Simulation summary

crystal	symmetry	system	method	result
InPd₂O₄	#88	neutral Pd vacancy (V_Pd), 28-atom supercell	r²SCAN	density of states within about 0.4 eV of the Fermi energy 0.596 states/eV per atom
GaPd₄La	#65	substitutional Zn on the Ga site (Zn_Ga), 1 in every 6 substituted	r²SCAN	density of states within about 0.4 eV of the Fermi energy 0.324 states/eV per atom
PtPdAgB	R3m	neutral B vacancy, 28-atom cell	HSE06	density of states within about 0.4 eV of the Fermi energy 0.244 states/eV per atom
GaAl6P3As4	P-1	neutral Ga-on-Al antisite (next to 1 As and 5 P), 28-atom cell	OFR2	density of states within about 0.4 eV of the Fermi energy 0.376 states/eV per atom
Ir₃RuY₂Si₄	#115	substitutional Sn on the Si site (Sn_Si) (site 2 of 3), 1 in every 16 substituted	r2SCAN+SOC	density of states within about 0.4 eV of the Fermi energy 0.450 states/eV per atom
HgSn₂MgTe₄	#10	neutral Sn vacancy (V_Sn) (site 2 of 2), 32-atom supercell	r²SCAN	density of states within about 0.4 eV of the Fermi energy 0.249 states/eV per atom
Co3NiSe4S4	C2/m	-	r2SCAN+rVV10	density of states within about 0.4 eV of the Fermi energy 0.528 states/eV per atom; mixing enthalpy with respect to C2/m Co₃NiSe₈ and C2/m Co₃NiS₈ 0.334 meV atom⁻¹
Ag6Al	R-3	neutral Ag-on-Al antisite, 28-atom cell	r²SCAN	density of states within about 0.4 eV of the Fermi energy 0.265 states/eV per atom
Al₆Cu₂Ni₃Co	#38	substitutional Si on the Al site (Si_Al) (next to 6 Al, 2 Cu and 6 Ni), 1 in every 12 substituted	LDA	density of states within about 0.4 eV of the Fermi energy 0.375 states/eV per atom
Pd₂Fe₅Mn	#47	-	PBEsol	density of states within about 0.4 eV of the Fermi energy 0.962 states/eV per atom; spin polarisation of the electronic states near the Fermi level -33.63 %; maximum local spin moment 3.360 Bohr magnetons
Ga₂AgSe₄	#111	substitutional Cd on the Ag site (Cd_Ag), 1 in every 4 substituted	r²SCAN	density of states within about 0.4 eV of the Fermi energy 0.392 states/eV per atom
AlZn₃Ca₂	#194	-	r2SCAN-L	density of states within about 0.4 eV of the Fermi energy 0.398 states/eV per atom
B₆C	#166	-	AM05	density of states within about 0.4 eV of the Fermi energy 0.165 states/eV per atom
Ba2Au4Ga3Sb	C222	K substituting for Ba, 1 in 6	r²SCAN	density of states within about 0.4 eV of the Fermi energy 0.415 states/eV per atom
Zn₄Ca₂GeSi₃	#21	substitutional In on the Si site (In_Si) (5-fold site), 1 in every 9 substituted	PBEsol	density of states within about 0.4 eV of the Fermi energy 0.209 states/eV per atom
Nb₂O₂F₃	#15	substitutional Cl on the O site (Cl_O), 1 in every 8 substituted	PBEsol	density of states within about 0.4 eV of the Fermi energy 0.356 states/eV per atom